With ωB97X-D3(BJ), we obtain for gaseous Hf(OMe)3⁺ (singlet, cation of: trimethoxohafnium) a zero-point energy of 3.435 eV.
Calculations on gaseous SiFBr⁻ (doublet, anion of: bromofluorosilylene) with ωB97X-D3(BJ) yield a zero-point energy of 0.074 eV.
Calculations on gaseous MnO2⁺ (triplet, cation of: manganese dioxide) with ωB97X-D3(BJ) (remark: a ground state's spin is unsure) yield a zero-point energy of 0.164 eV.
With ωB97X-D3(BJ), we obtain for gaseous AlCl3 (name: aluminium trichloride) a zero-point energy of 0.134 eV.
With ωB97X-D3(BJ), we obtain for gaseous HfCl⁺ (singlet, cation of: hafnium monochloride) a zero-point energy of 0.029 eV and a harmonic wavenumber of 467 cm-1.
Calculations on gaseous BMe2(NMe2) (name: (dimethylamino)dimethylborane) with ωB97X-D3(BJ) yield a zero-point energy of 4.413 eV.
Calculations on gaseous ZnH(OiPr) (name: hydrido(isopropoxo)zinc) with ωB97X-D3(BJ) yield a zero-point energy of 2.851 eV.
Calculations on gaseous PhNO2 (name: nitrobenzene) with ωB97X-D3(BJ) yield a zero-point energy of 2.851 eV.
Calculations on gaseous SiHFI⁺ (singlet, cation of: fluoroiodosilyl radical) with ωB97X-D3(BJ) yield a zero-point energy of 0.335 eV.
With ωB97X-D3(BJ), we obtain for gaseous Mo(CO)2(PF3)⁻ (doublet, anion of: dicarbonyl(trifluorophosphine)molybdenum) a zero-point energy of 0.742 eV.
With ωB97X-D3(BJ), we obtain for gaseous CF3CHFCF3⁺ (doublet, cation of: 1,1,1,2,3,3,3-heptafluoropropane) a zero-point energy of 1.321 eV.
Calculations on gaseous ZnPh2 (name: diphenylzinc) with ωB97X-D3(BJ) yield a zero-point energy of 4.961 eV.
With ωB97X-D3(BJ), we obtain for gaseous CuCl(PH3)⁻ (doublet, anion of: chloro(phosphine)copper) a zero-point energy of 0.645 eV, a lowest harmonic wavenumber of 58 cm-1 and a highest harmonic wavenumber of 2495 cm-1.
Calculations on gaseous CrOF4 (name: tetrafluorooxochromium) with ωB97X-D3(BJ) yield a zero-point energy of 0.391 eV, a lowest harmonic wavenumber of 111 cm-1 and a highest harmonic wavenumber of 1238 cm-1.
With ωB97X-D3(BJ), we obtain for gaseous SiH(OMe)2 (name: hydridodimethoxosilicon) a zero-point energy of 2.539 eV.
Calculations on gaseous MoO2Br2⁻ (doublet, anion of: dibromodioxomolybdenum) with ωB97X-D3(BJ) yield a zero-point energy of 0.211 eV, a lowest harmonic wavenumber of 75 cm-1 and a highest harmonic wavenumber of 1030 cm-1.
Calculations on gaseous Rh(O2CH)2⁺ (singlet, cation of: bis(formato)rhodium) with ωB97X-D3(BJ) (remark: a ground state's spin is unsure) yield a zero-point energy of 1.355 eV.
With ωB97X-D3(BJ), we obtain for gaseous MoO2(OiPr)⁻ (singlet, anion of: isopropoxodioxomolybdenum) a zero-point energy of 2.824 eV.
With ωB97X-D3(BJ), we obtain for gaseous HfF2(NH3)⁺ (doublet, cation of: amminedifluorohafnium) a zero-point energy of 1.146 eV, a lowest harmonic wavenumber of 42 cm-1 and a highest harmonic wavenumber of 3516 cm-1.
With ωB97X-D3(BJ), we obtain for gaseous GaClBr (name: bromochlorogallium) a zero-point energy of 0.050 eV.
Calculations on gaseous AuCl(C2H4)⁺ (doublet, cation of: chloro(ethylene)gold) with ωB97X-D3(BJ) yield a zero-point energy of 1.504 eV, a lowest harmonic wavenumber of 58 cm-1 and a highest harmonic wavenumber of 3260 cm-1.
With ωB97X-D3(BJ), we obtain for gaseous Ir(SiH3)(CO)3 (name: tricarbonyl(silyl)iridium) a zero-point energy of 1.371 eV.
Calculations on gaseous AsO(OH)2⁺ (singlet, cation of: dihydroxooxoarsenic) with ωB97X-D3(BJ) yield a zero-point energy of 0.866 eV, a lowest harmonic wavenumber of 236 cm-1 and a highest harmonic wavenumber of 3713 cm-1.
Calculations on gaseous TaCl4(O2CH) (name: tetrachloro(formato)tantalum) with ωB97X-D3(BJ) yield a zero-point energy of 0.815 eV.